{"formula": "Pt2Mo-type MoNi2 (110) surface", "case": "MoNi2 termination above MoNi2", "xc": "r2SCAN", "Δz of surface Ni (positive away from the slab center) [Å]": -0.06, "Δz of surface Mo (positive away from the slab center) [Å]": -0.06}
{"formula": "EuCr2As2", "sg": "I4/mmm", "xc": "r2SCAN", "minimum chromium–arsenic bond distance d_min [Å]": 2.52, "minimum europium–arsenic bond distance d_min [Å]": 3.25}